First-principles data

Compound; Theory; E_f [eV per atom]
Ruddlesden–Popper Sn2Ba3O7; r²SCANh; -2.6